Simulation summary

Within r²SCAN, Pd2Si (space group P-62m) (Fe2P-type structure, in tension along [2-1-10], other stresses relaxed) is found to have a length of the most stretched Pd–Si bond at 0% tensile strain of 2.548 angstrom, a length of the most stretched Pd–Si bond at 1% tensile strain of 2.577 angstrom, a length of the most stretched Pd–Si bond at 2.5% tensile strain of 2.625 angstrom, a length of the most stretched Pd–Si bond at 5% tensile strain of 2.707 angstrom, a length of the most stretched Pd–Si bond at 7.5% tensile strain of 2.787 angstrom and a length of the most stretched Pd–Si bond at 10% tensile strain of 2.869 angstrom.